Simulation summary

- FeAg2F6 in C2/m: r2SCAN+U formation energy -1.9 eV per atom
- Ni5Co4 in I4/mmm: r²SCAN interband ε2 (3 eV) 14, interband ε2 (5 eV) 4.0